{"formula": "BaTa6O16", "sg": "Amm2", "case": "free carriers (electrons)", "xc": "r²SCAN with spin–orbit coupling", "absolute Seebeck coefficient S(T = 300 K) at doping level N = 1e+18 cm⁻³ [μV/K]": -556, "absolute Seebeck coefficient S(T = 300 K) at doping level N = 1e+19 cm⁻³ [μV/K]": -360, "absolute Seebeck coefficient S(T = 300 K) at doping level N = 1e+20 cm⁻³ [μV/K]": -176, "absolute Seebeck coefficient S(T = 300 K) at doping level N = 1e+21 cm⁻³ [μV/K]": -45}
{"formula": "PtSiS", "sg": "Pca21", "case": "holes", "xc": "HSE06 with spin–orbit coupling", "absolute Seebeck coefficient S(T = 300 K) at doping level N = 1e+18 cm⁻³ [μV/K]": 523, "absolute Seebeck coefficient S(T = 300 K) at doping level N = 1e+19 cm⁻³ [μV/K]": 331, "absolute Seebeck coefficient S(T = 300 K) at doping level N = 1e+20 cm⁻³ [μV/K]": 174, "absolute Seebeck coefficient S(T = 300 K) at doping level N = 1e+21 cm⁻³ [μV/K]": 64}